Calculated properties

rhombohedral ordered Cd₀.₄Zn₀.₆Se₀.₄Te₀.₆ (11-20) surface (R3m), t_film = 6.6 Å; PBE; ionization energy 5.45 eV
monoclinic BiSb₃Te₆ (Cm), neutral vacant Sb site (Va_Sb) (site 2 of 3), 30-atom supercell, elemental reference states; r2SCAN (remark: doubtful: it includes the strain energy of another functional's geometry); ΔEf 0.85 eV